Computed values

1. ordered PbGe0.5Si4.5 (P3m1): SCAN formation energy 0.25 eV per atom
2. Ba3OSe2 (P-3m1): MACE-MPA-0 (machine-learned potential) formation energy -2.13 eV per atom
3. Cu2HgIn2Se5 (Cm): PBEsol+D3 formation energy -0.32 eV per atom
4. ordered In0.2Al0.6Ga0.2P0.2As0.8 (Cm): optPBE-vdW (remark: doubtful: it includes the strain energy of another functional's geometry) formation energy -0.45 eV per atom
5. CrMn2Si (Fm-3m): mBEEF formation energy -0.10 eV per atom
6. ordered KAl0.5In0.5Te2 (I-42m): HSE06 formation energy -0.88 eV per atom
7. ordered Al2Hf0.5Ti0.5O5 (Amm2): r2SCAN+D3(BJ)-ATM formation energy -3.37 eV per atom
8. SrAu2Sn2 (I4/mmm): rev-vdW-DF2 formation energy -0.46 eV per atom
9. Ba3Hf3Sb2P4 (P-1): MS0 (remark: doubtful: it includes the strain energy of another functional's geometry) formation energy -1.01 eV per atom
10. SrPbTe2 (R-3m): MACE-MPA-0 (machine-learned potential) formation energy -1.08 eV per atom
11. AgAlSe2 (silver aluminium selenide) (P3m1): HSE06 formation energy -0.68 eV per atom
12. MgGa2S4 (magnesium thiogallate) (Cmcm): rMS-RPBEl (remark: doubtful: it includes the strain energy of another functional's geometry) formation energy -0.61 eV per atom
13. Ru2ZrN (Cmmm): rev-vdW-DF2 (remark: doubtful: it includes the strain energy of another functional's geometry) formation energy -0.30 eV per atom
14. HfPt2S5Se (P3m1): LAK (remark: doubtful: it includes the strain energy of another functional's geometry) formation energy -0.85 eV per atom
15. ordered In0.2Ga0.8P0.6As0.4 (R3m): r2SCAN formation energy -0.45 eV per atom
16. RuSi (ruthenium monosilicide) (Immm): MACE-MPA-0 (machine-learned potential) formation energy -0.55 eV per atom; vs experiment: RuSi (phase not stated): formation enthalpy = -15.9 kcal/mol (298 K)